At the GGA-PBEsol level, Pd_Sc (q = 0) in Al3Pd2Sc3Si (#157) (54-atom cell, from the pure elements) shows a formation enthalpy of 0.7 eV. According to r²SCAN, O_i (q = 0) in GaNbF6 (#149) (24-atom cell, from the pure elements) (remark: doubtful: it includes the strain energy of another functional's geometry) has a formation enthalpy of -2.8 eV. According to AM05, V_Au (q = 0) in Au2Ta3 (#139) (25-atom cell, Ta-rich) (remark: doubtful: it includes the strain energy of another functional's geometry) has a formation enthalpy of 2.2 eV. At the r2SCAN+SOC level, Te_Ti (q = 0) (site 1 of 2) in Ti3NTe (#63) (30-atom cell, from the pure elements) (remark: doubtful: it includes the strain energy of another functional's geometry) shows a formation enthalpy of 5.2 eV. According to GGA-PBEsol, a neutral Na vacancy in NaNbS6 (Cc) (32-atom cell, from the pure elements) has a formation enthalpy of 2.7 eV. At the r2SCAN+D3(BJ)+SOC level, V_Pd (q = 0) in Ga2PdY (#63) (32-atom cell, from the pure elements) shows a formation enthalpy of 2.6 eV. According to GGA-PBEsol, V_Ti (q = 0) (8-fold site) in Co2IrTi3 (#123) (24-atom cell, from the pure elements) (remark: doubtful: a label or description may not fit the structure that was computed) has a formation enthalpy of 2.7 eV. According to rSCAN, a neutral As vacancy in YbZn2As2 (P-3m1) (30-atom cell, from the pure elements) (remark: doubtful: it includes the strain energy of another functional's geometry) has a formation enthalpy of 3.8 eV. According to vdW-DF-C09, V_Ga (q = 0) (next to 1 N) in Al2Ga2NP3 (#1) (32-atom cell, from the pure elements) (remark: doubtful: it includes the strain energy of another functional's geometry) has a formation enthalpy of 2.8 eV. At the LDA level, V_As (q = 0) (site 4 of 4) in Al2Ga2PAs3 (#8) (32-atom cell, from the pure elements) (remark: doubtful: it includes the strain energy of another functional's geometry) shows a formation enthalpy of 3.9 eV. According to HSE06, V_Sc (q = 0) in Ga3Pt3Sc (#148) (28-atom cell, from the pure elements) (remark: doubtful: it includes the strain energy of another functional's geometry) has a formation enthalpy of 3.4 eV. At the HSE06 level, P_Al (q = 0) (site 2 of 2) in Al4InP2As3 (#119) (30-atom cell, from the pure elements) (remark: doubtful: it includes the strain energy of another functional's geometry) shows a formation enthalpy of 3.4 eV. According to MS-PBEl, V_Te (q = 0) (4-fold site) in Pd3Te4 (#12) (28-atom cell, Pd-rich) (remark: doubtful: it includes the strain energy of another functional's geometry) has a formation enthalpy of 0.4 eV. At the N12 level, V_Te (q = 0) (site 3 of 6) in Hg3Cd4SeTe6 (#1) (28-atom cell, from the pure elements) (remark: doubtful: it includes the strain energy of another functional's geometry) shows a formation enthalpy of 1.6 eV. At the SevenNet-l3i5 (machine-learned potential) level, a neutral Ba vacancy in Ba2H3I (P-3m1) (24-atom cell, from the pure elements) shows a formation enthalpy of 3.4 eV. At the r²SCAN level, Ga_Zn (q = 0) (14-fold site) in SnGaZn2Pd4 (#123) (32-atom cell, from the pure elements) shows a formation enthalpy of 0.2 eV.